Computed values

r²SCAN gives Ti on Zn's site in zinc-blende ZnS (space group F-43m) (in its lowest form at each charge) (remark: not checked against measurements) a relaxation volume (charge +1, Fermi level at the valence band top) of 8.7 Å³, a relaxation volume (charge +1, Fermi level at the conduction band bottom) of 18.1 Å³, a slope of the formation energy with tensile biaxial strain in the (001) plane (charge +1, Fermi level at the valence band top, minimum over orientations) of -41 meV/%, a slope of the formation energy with tensile biaxial strain in the (001) plane (charge +1, Fermi level at the valence band top, maximum over orientations) of -20 meV/%, a slope of the formation energy with tensile strain under uniaxial stress along [110] (charge +1, Fermi level at the valence band top, minimum over orientations) of -21 meV/% and a slope of the formation energy with tensile strain under uniaxial stress along [110] (charge +1, Fermi level at the valence band top, maximum over orientations) of -10 meV/%.
r²SCAN gives aluminum in an interstitial position in disilicon dinitride oxide (space group Cmc2_1) (in the most stable geometry along its diffusion pathway) (remark: not checked against measurements) a relaxation volume (charge +3, Fermi level at the valence band top) of -26.6 Å³ and a relaxation volume (charge +3, Fermi level at the conduction band bottom) of 5.4 Å³.
HSE06 gives Ta on Hf's site next to interstitial O in HfZrO4 (space group Pc) (an ordered alloy, in its lowest form at each charge) (remark: not checked against measurements) a relaxation volume (charge -1, Fermi level at the valence band top) of 2.0 Å³, a relaxation volume (charge -1, Fermi level at the conduction band bottom) of 0.2 Å³, a slope of the formation energy with tensile biaxial strain in the (001) plane (charge -1, Fermi level at the valence band top) of 95 meV/% and a slope of the formation energy with tensile strain under uniaxial stress along [100] (charge -1, Fermi level at the valence band top) of 47 meV/%.
DD-r²SCAN predicts that a substitutional fluorine impurity at the nitrogen site neighboring a substitutional magnesium impurity at the gallium site in wurtzite gallium nitride (lowest-energy structure taken separately for each charge) (remark: not checked against measurements) has a relaxation volume (charge +1, Fermi level at the valence band top) of 6.9 Å³, a relaxation volume (charge +1, Fermi level at the conduction band bottom) of 12.9 Å³, a slope of the formation energy with tensile biaxial strain in the (001) plane (charge +1, Fermi level at the valence band top) of -175 meV/%, a slope of the formation energy with tensile strain under uniaxial stress along [100] (charge +1, Fermi level at the valence band top, minimum over orientations) of -68 meV/% and a slope of the formation energy with tensile strain under uniaxial stress along [100] (charge +1, Fermi level at the valence band top, maximum over orientations) of -54 meV/%.
r²SCAN gives a substitutional magnesium dopant neighboring the vacancy in carbon (space group Fd-3m) (lowest-energy structure taken separately for each charge) a relaxation volume (charge -2, Fermi level at the valence band top) of 6.4 Å³, a relaxation volume (charge -2, Fermi level at the conduction band bottom) of 4.8 Å³, a slope of the formation energy with tensile biaxial strain in the (001) plane (charge -2, Fermi level at the valence band top) of -322 meV/%, a slope of the formation energy with tensile strain under uniaxial stress along [110] (charge -2, Fermi level at the valence band top, minimum over orientations) of -247 meV/% and a slope of the formation energy with tensile strain under uniaxial stress along [110] (charge -2, Fermi level at the valence band top, maximum over orientations) of -71 meV/%.
r²SCAN predicts that a substitutional nitrogen impurity at the arsenic site neighboring a substitutional tin impurity at the gallium site in zinc-blende gallium arsenide (space group F-43m) (lowest-energy structure taken separately for each charge) has a relaxation volume (charge 0) of -13.2 Å³, a slope of the formation energy with tensile biaxial strain in the (001) plane (charge 0) of 68 meV/%, a slope of the formation energy with tensile strain under uniaxial stress along [110] (charge 0, minimum over orientations) of 10 meV/% and a slope of the formation energy with tensile strain under uniaxial stress along [110] (charge 0, maximum over orientations) of 58 meV/%.
r²SCAN gives a substitutional sulfur impurity at the oxygen site neighboring a substitutional scandium impurity at the hafnium site in m-hafnium oxide (lowest-energy structure taken separately for each charge) (remark: not checked against measurements) a relaxation volume (charge -1, Fermi level at the valence band top) of 5.1 Å³, a relaxation volume (charge -1, Fermi level at the conduction band bottom) of 4.3 Å³, a slope of the formation energy with tensile biaxial strain in the (001) plane (charge -1, Fermi level at the valence band top) of -284 meV/% and a slope of the formation energy with tensile strain under uniaxial stress along [100] (charge -1, Fermi level at the valence band top) of -53 meV/%.
r²SCAN predicts that a substitutional boron impurity at the aluminum site neighboring a substitutional hafnium impurity at the aluminum site in w-aluminum nitride (lowest-energy structure taken separately for each charge) (remark: not checked against measurements) has a relaxation volume (charge 0) of -1.4 Å³, a slope of the formation energy with tensile biaxial strain in the (001) plane (charge 0) of -53 meV/%, a slope of the formation energy with tensile strain under uniaxial stress along [100] (charge 0, minimum over orientations) of -47 meV/% and a slope of the formation energy with tensile strain under uniaxial stress along [100] (charge 0, maximum over orientations) of 2 meV/%.
DD-r²SCAN gives a substitutional silicon impurity at the aluminum site neighboring a substitutional tellurium impurity at the arsenic site in zinc-blende aluminum arsenide (space group F-43m) (lowest-energy structure taken separately for each charge) (remark: the pair may not be bound; not checked against measurements) a relaxation volume (charge +2, Fermi level at the valence band top) of 8.4 Å³, a relaxation volume (charge +2, Fermi level at the conduction band bottom) of 2.6 Å³, a slope of the formation energy with tensile biaxial strain in the (001) plane (charge +2, Fermi level at the valence band top) of -43 meV/%, a slope of the formation energy with tensile strain under uniaxial stress along [110] (charge +2, Fermi level at the valence band top, minimum over orientations) of -24 meV/% and a slope of the formation energy with tensile strain under uniaxial stress along [110] (charge +2, Fermi level at the valence band top, maximum over orientations) of -18 meV/%.
r²SCAN predicts that helium hopping between interstitial positions in trinickel silicide (space group Pm-3m) (He surrounded by 1 Ni and 1 Si at the rate-determining saddle point for three-dimensional diffusion) (remark: rough, from a coarse k-mesh) has a relaxation volume of 10.4 Å³.
r²SCAN gives calcium in an interstitial position in wurtzite beryllium oxide (in the most stable geometry along its diffusion pathway) (remark: depends on the cell's size; not checked against measurements) a relaxation volume (charge +2, Fermi level at the valence band top) of 23.6 Å³ and a relaxation volume (charge +2, Fermi level at the conduction band bottom) of 39.4 Å³.
r²SCAN gives phosphorus on the indium site neighboring a substitutional selenium impurity at the phosphorus site in zinc-blende indium phosphide (space group F-43m) (lowest-energy structure taken separately for each charge) a relaxation volume (charge +1, Fermi level at the valence band top) of 0.1 Å³, a relaxation volume (charge +1, Fermi level at the conduction band bottom) of 13.8 Å³, a slope of the formation energy with tensile biaxial strain in the (001) plane (charge +1, Fermi level at the valence band top) of 0 meV/%, a slope of the formation energy with tensile strain under uniaxial stress along [110] (charge +1, Fermi level at the valence band top, minimum over orientations) of -57 meV/% and a slope of the formation energy with tensile strain under uniaxial stress along [110] (charge +1, Fermi level at the valence band top, maximum over orientations) of 56 meV/%.
r²SCAN gives Os on Al's site in alpha-Al2O3 (space group R-3c) (in its lowest form at each charge) (remark: not checked against measurements) a relaxation volume (charge 0) of 7.7 Å³.
r²SCAN gives helium in an interstitial position in hafnium nitride (space group Fm-3m) (most favorable position, He surrounded by 4 N and 4 Hf atoms) (remark: rough, from a coarse k-mesh) a relaxation volume of 5.0 Å³.
r²SCAN gives helium in an interstitial position in IrAl (space group Pm-3m) (lowest-energy site, He coordinated by 1 Al) (remark: the real crystal is probably full of vacancies, unlike this ideal one; rough, from a coarse k-mesh) a relaxation volume of 9.5 Å³.
GGA-PBEsol predicts that interstitial Be in α-quartz GeO2 (space group P3121) (in the lowest form on its migration path) (remark: not checked against measurements) has a relaxation volume (charge +2, Fermi level at the valence band top) of -1.1 Å³ and a relaxation volume (charge +2, Fermi level at the conduction band bottom) of 8.8 Å³.
DD-r²SCAN predicts that Pt on Ge's site in diamond-cubic Ge (space group Fd-3m) (in its lowest form at each charge) (remark: the spin is unsure) has a relaxation volume (charge 0) of -1.4 Å³, a slope of the formation energy with tensile biaxial strain in the (001) plane (charge 0, minimum over orientations) of -59 meV/%, a slope of the formation energy with tensile biaxial strain in the (001) plane (charge 0, maximum over orientations) of 142 meV/%, a slope of the formation energy with tensile strain under uniaxial stress along [110] (charge 0, minimum over orientations) of -29 meV/% and a slope of the formation energy with tensile strain under uniaxial stress along [110] (charge 0, maximum over orientations) of 70 meV/%.
DD-r²SCAN gives a substitutional gallium impurity at the silicon site neighboring a substitutional scandium impurity at the silicon site in 4H-silicon carbide (lowest-energy structure taken separately for each charge) (remark: not checked against measurements) a relaxation volume (charge -1, Fermi level at the valence band top) of 13.5 Å³, a relaxation volume (charge -1, Fermi level at the conduction band bottom) of 13.0 Å³, a slope of the formation energy with tensile biaxial strain in the (001) plane (charge -1, Fermi level at the valence band top) of -402 meV/%, a slope of the formation energy with tensile strain under uniaxial stress along [100] (charge -1, Fermi level at the valence band top, minimum over orientations) of -167 meV/% and a slope of the formation energy with tensile strain under uniaxial stress along [100] (charge -1, Fermi level at the valence band top, maximum over orientations) of -157 meV/%.
DD-r²SCAN predicts that a substitutional magnesium impurity at the scandium site neighboring an oxygen vacancy in cubic scandium oxide (lowest-energy structure taken separately for each charge) (remark: not checked against measurements) has a relaxation volume (charge -1, Fermi level at the valence band top) of -0.8 Å³, a relaxation volume (charge -1, Fermi level at the conduction band bottom) of -2.1 Å³, a slope of the formation energy with tensile biaxial strain in the (001) plane (charge -1, Fermi level at the valence band top, minimum over orientations) of 2 meV/%, a slope of the formation energy with tensile biaxial strain in the (001) plane (charge -1, Fermi level at the valence band top, maximum over orientations) of 22 meV/%, a slope of the formation energy with tensile strain under uniaxial stress along [110] (charge -1, Fermi level at the valence band top, minimum over orientations) of -4 meV/% and a slope of the formation energy with tensile strain under uniaxial stress along [110] (charge -1, Fermi level at the valence band top, maximum over orientations) of 16 meV/%.
DD-r²SCAN predicts that a substitutional hafnium impurity at the lanthanum site neighboring a substitutional nitrogen impurity at the oxygen site in hexagonal lanthanum oxide (space group P-3m1) (lowest-energy structure taken separately for each charge) (remark: not checked against measurements) has a relaxation volume (charge +3, Fermi level at the valence band top) of 3.0 Å³ and a relaxation volume (charge +3, Fermi level at the conduction band bottom) of 4.5 Å³.
r²SCAN gives a substitutional indium impurity at the zinc site neighboring a substitutional lithium impurity at the zinc site in wurtzite zinc oxide (space group P6_3mc) (lowest-energy structure taken separately for each charge) (remark: not checked against measurements) a relaxation volume (charge 0) of 3.4 Å³, a slope of the formation energy with tensile biaxial strain in the (001) plane (charge 0) of -62 meV/%, a slope of the formation energy with tensile strain under uniaxial stress along [100] (charge 0, minimum over orientations) of -17 meV/% and a slope of the formation energy with tensile strain under uniaxial stress along [100] (charge 0, maximum over orientations) of -14 meV/%.
DD-r²SCAN predicts that Be on Ga's site next to Zn on Ga's site in beta-Ga2O3 (space group C2/m) (in its lowest form at each charge) (remark: the pair may not be bound; not checked against measurements) has a relaxation volume (charge -2, Fermi level at the valence band top) of -2.3 Å³, a relaxation volume (charge -2, Fermi level at the conduction band bottom) of -16.6 Å³, a slope of the formation energy with tensile biaxial strain in the (001) plane (charge -2, Fermi level at the valence band top) of 12 meV/% and a slope of the formation energy with tensile strain under uniaxial stress along [100] (charge -2, Fermi level at the valence band top) of -9 meV/%.
HSE06 predicts that a substitutional beryllium impurity at the gallium site neighboring an arsenic vacancy in CuAu-type InGaAs2 (ordered phase of the alloy, minimum-energy defect configuration at each q) (remark: not checked against measurements) has a relaxation volume (charge 0) of -21.7 Å³, a slope of the formation energy with tensile biaxial strain in the (001) plane (charge 0) of 126 meV/%, a slope of the formation energy with tensile strain under uniaxial stress along [100] of the tetragonal cell (charge 0, minimum over orientations) of -18 meV/% and a slope of the formation energy with tensile strain under uniaxial stress along [100] of the tetragonal cell (charge 0, maximum over orientations) of 141 meV/%.
DD-r²SCAN predicts that a substitutional nitrogen impurity at the oxygen site neighboring a substitutional zirconium impurity at the silicon site in alpha-quartz silica (lowest-energy structure taken separately for each charge) (remark: the pair may not be bound; not checked against measurements) has a relaxation volume (charge 0) of 26.4 Å³.
r²SCAN gives fluorine in an interstitial position in hafnium carbide (space group Fm-3m) (most stable configuration, F on the site of a displaced C atom, 6 Hf and 1 C neighboring F, host C left off lattice positions) (remark: rough, from a coarse k-mesh) a relaxation volume of 9.9 Å³.
RPBE predicts that a substitutional indium dopant neighboring the vacancy in face-centered cubic gold (in the most stable geometry along its diffusion pathway) (remark: a rival form or path lies close; the same calculation in PBEsol missed its lab check) has a relaxation volume of -3.4 Å³.
DD-r²SCAN gives a substitutional germanium impurity at the indium site neighboring a substitutional nitrogen impurity at the oxygen site in c-indium oxide (lowest-energy structure taken separately for each charge) (remark: not checked against measurements) a relaxation volume (charge +3, Fermi level at the valence band top) of 3.7 Å³ and a relaxation volume (charge +3, Fermi level at the conduction band bottom) of 20.8 Å³.
r²SCAN gives bromine hopping between interstitial positions in pentatitanium trisilicide (space group P6_3/mcm) (at the energy maximum along the 3D migration pathway, 2 Si and 6 Ti around Br, host Si pushed off regular sites) (remark: rough, from a coarse k-mesh) a relaxation volume of 25.9 Å³.
DD-r²SCAN predicts that Ag on Ga's site in zinc-blende GaP (space group F-43m) (in its lowest form at each charge) (remark: the spin is unsure; not checked against measurements) has a relaxation volume (charge 0) of 4.4 Å³, a slope of the formation energy with tensile biaxial strain in the (001) plane (charge 0, minimum over orientations) of -64 meV/%, a slope of the formation energy with tensile biaxial strain in the (001) plane (charge 0, maximum over orientations) of -11 meV/%, a slope of the formation energy with tensile strain under uniaxial stress along [110] (charge 0, minimum over orientations) of -70 meV/% and a slope of the formation energy with tensile strain under uniaxial stress along [110] (charge 0, maximum over orientations) of 7 meV/%.
r²SCAN gives sulfur trapped by the titanium vacancy in titanium trialuminide (space group I4/mmm) (3 Ti and 9 Al neighbouring S, after migration of one Al from its own sublattice to that of Ti) (remark: rough, from a coarse k-mesh) a relaxation volume of -0.9 Å³.
r²SCAN gives chlorine hopping between interstitial positions in tantalum disilicide (space group P6_222) (at the energy maximum along the 3D migration pathway, 5 Ta and 6 Si around Cl, host Si pushed off regular sites) (remark: rough, from a coarse k-mesh) a relaxation volume of 23.0 Å³.
HSE06 gives a substitutional lanthanum impurity at the zirconium site neighboring hydrogen in an interstitial position in zirconium silicate (space group I4_1/amd) (lowest-energy structure taken separately for each charge) (remark: not checked against measurements) a relaxation volume (charge 0) of 19.2 Å³, a slope of the formation energy with tensile biaxial strain in the (001) plane (charge 0) of -379 meV/%, a slope of the formation energy with tensile strain under uniaxial stress along [100] (charge 0, minimum over orientations) of -217 meV/% and a slope of the formation energy with tensile strain under uniaxial stress along [100] (charge 0, maximum over orientations) of -145 meV/%.